Ga4IrNi3 (I4/mmm) was studied in r2SCAN, where its avg. Bader charge (Ni) equals -0.27 e, its avg. Bader charge (Ir) equals -1.17 e and its avg. Bader charge (Ga) equals 0.50 e. Within r2SCAN, RuRhPt2 (P4mm) is found to have an avg. Bader charge (Ru) of 0.31 e, an avg. Bader charge (Rh) of 0.04 e and an avg. Bader charge (Pt) of -0.18 e. Within r2SCAN, AgFe4Hf (F-43m) is found to have an avg. Bader charge (Hf) of 1.54 e, an avg. Bader charge (Fe) of -0.26 e and an avg. Bader charge (Ag) of -0.51 e. Ga3Pt4Y2Ge (P-4m2) was studied in r2SCAN, where its avg. Bader charge (Y) equals 1.84 e, its avg. Bader charge (Pt) equals -1.32 e, its avg. Bader charge (Ga) equals 0.46 e and its avg. Bader charge (Ge) equals 0.23 e. Within r2SCAN, Mg2SeO3F2 (Pnma) is found to have an avg. Bader charge (Mg) of 1.79 e, an avg. Bader charge (Se) of 2.12 e, an avg. Bader charge (O) of -1.29 e and an avg. Bader charge (F) of -0.91 e. Ga4InPd3La2 (P-4m2) was studied in r2SCAN, where its avg. Bader charge (La) equals 1.58 e, its avg. Bader charge (Pd) equals -1.02 e, its avg. Bader charge (In) equals -0.02 e and its avg. Bader charge (Ga) equals -0.02 e. Within r2SCAN, Ga3ZnY (C2) is found to have an avg. Bader charge (Y) of 1.64 e, an avg. Bader charge (Zn) of -0.17 e and an avg. Bader charge (Ga) of -0.49 e. Within r2SCAN, ZrMgTeO6 (P-31c) is found to have an avg. Bader charge (Mg) of 1.79 e, an avg. Bader charge (Zr) of 2.69 e, an avg. Bader charge (Te) of 3.43 e and an avg. Bader charge (O) of -1.32 e. Y5CSe4 (I4/m) was studied in r2SCAN, where its avg. Bader charge (Y) equals 1.73 e, its avg. Bader charge (C) equals -2.42 e and its avg. Bader charge (Se) equals -1.56 e. Within r2SCAN+rVV10, InCu2Te3 (Cc) is found to have an avg. Bader charge (Cu) of 0.22 e, an avg. Bader charge (In) of 0.77 e and an avg. Bader charge (Te) of -0.40 e. Sn3Au4CuSr2 (P-4m2) was studied in r2SCAN, where its avg. Bader charge (Sr) equals 1.45 e, its avg. Bader charge (Cu) equals 0.09 e, its avg. Bader charge (Au) equals -1.00 e and its avg. Bader charge (Sn) equals 0.33 e. PbBaOS (Pca2_1) was studied in r2SCAN+rVV10, where its avg. Bader charge (Ba) equals 1.52 e, its avg. Bader charge (Pb) equals 0.96 e, its avg. Bader charge (O) equals -1.32 e and its avg. Bader charge (S) equals -1.16 e. AgScTe2 (P2/m) was studied in r2SCAN+rVV10, where its avg. Bader charge (Ag) equals 0.21 e, its avg. Bader charge (Sc) equals 1.69 e and its avg. Bader charge (Te) equals -0.95 e. Within r2SCAN, LaMg2Ni3 (P6/mmm) is found to have an avg. Bader charge (La) of 1.13 e, an avg. Bader charge (Mg) of 1.45 e and an avg. Bader charge (Ni) of -1.34 e. Bi2In5Ca (Pbam) was studied in r2SCAN+rVV10, where its avg. Bader charge (Ca) equals 1.35 e, its avg. Bader charge (In) equals -0.03 e and its avg. Bader charge (Bi) equals -0.60 e. NpYSrO6 (P-31c) was studied in r2SCAN, where its avg. Bader charge (Sr) equals 1.70 e, its avg. Bader charge (Y) equals 2.23 e, its avg. Bader charge (Np) equals 2.90 e and its avg. Bader charge (O) equals -1.14 e. Within r2SCAN, Cu3Se8 (R-3) is found to have an avg. Bader charge (Cu) of 0.54 e and an avg. Bader charge (Se) of -0.20 e. TlAg3TiTe4 (P-43m) was studied in r2SCAN+rVV10, where its avg. Bader charge (Tl) equals 0.52 e, its avg. Bader charge (Ag) equals 0.12 e, its avg. Bader charge (Ti) equals 1.45 e and its avg. Bader charge (Te) equals -0.58 e. Within r2SCAN, Al3Zr10Sb3 (P-62m) is found to have an avg. Bader charge (Zr) of 0.97 e, an avg. Bader charge (Al) of -1.41 e and an avg. Bader charge (Sb) of -1.81 e. Within r2SCAN, Al12Mg16P (R3m) is found to have an avg. Bader charge (Mg) of 1.38 e, an avg. Bader charge (Al) of -1.70 e and an avg. Bader charge (P) of -1.72 e. GaY3O (Cmcm) was studied in r2SCAN, where its avg. Bader charge (Y) equals 1.27 e, its avg. Bader charge (Ga) equals -2.25 e and its avg. Bader charge (O) equals -1.57 e. Within r2SCAN, IrSc2Si (Amm2) is found to have an avg. Bader charge (Sc) of 1.58 e, an avg. Bader charge (Ir) of -2.38 e and an avg. Bader charge (Si) of -0.78 e. Within r2SCAN, La2MgZn4Ga3 (P-4m2) is found to have an avg. Bader charge (La) of 1.45 e, an avg. Bader charge (Mg) of 1.43 e, an avg. Bader charge (Zn) of -0.61 e and an avg. Bader charge (Ga) of -0.63 e. Within r2SCAN, SnCu6Pd (P-6m2) is found to have an avg. Bader charge (Pd) of -0.42 e, an avg. Bader charge (Cu) of 0.02 e and an avg. Bader charge (Sn) of 0.31 e.